a-InGaZnO4 with OH coverage of 6.9 nm⁻², surface Zn atom (bonded to 4 O, and to O of the adsorbate; 2.5 Å below the adsorbate-free surface's top heavy atom) beside reacted CO (turned into CHO2 (with OH from the slab, on In and Zn)), surface coverage 0.86 nm⁻²
functional: PBEsol ΔSCF on r²SCAN+rVV10 geometries
remark: its lab check passed, but had no case like this; one small patch, and a learned potential made the glass; the surface is metastable, as it has a lower form; other products may be lower
core-level Zn 2p3/2 binding-energy shift (relative to the substrate's own line): 0.10 eV

hydroxylated wurtzite ZnO(0001) with a bridging OH density of 5.6 × 10¹⁴ cm⁻², surface Zn atom (bonded to 4 O; 1.3 Å below the adsorbate-free surface's top heavy atom; one of 3 alike) beside the adsorbed product of the step O-ZnEt* + O3 → O-Zn(CH2CH2-OOOH)* (earlier: ZnEt2 binds at O-H and loses Et as C2H6), surface coverage 0.92 nm⁻²
functional: HSE06 ΔSCF on r²SCAN+rVV10 geometries
remark: its lab check passed, but had no case like this; the slab has an unscreened polarization field; the slab's own field lowers the top's lines by roughly 0.2 eV against the substrate's; the product may have lower forms
core-level Zn 2p3/2 binding-energy shift (relative to the substrate's own line): 0.38 eV